| crystal | symmetry | case | functional | result |
|---|---|---|---|---|
| SnGeSe3 | P-31m | - | r²SCAN | electronic density of states near the Fermi level (within about 0.4 eV) 0.347 states/eV per atom |
| FeIrPt6 | C2/m | Mn substituting for Fe, 1 in 4 | r²SCAN | electronic density of states near the Fermi level (within about 0.4 eV) 0.802 states/eV per atom; near-E_F spin polarization 9.98 %; net μ_spin per cell 19.41 Bohr magnetons; maximum site-projected spin moment 4.038 Bohr magnetons |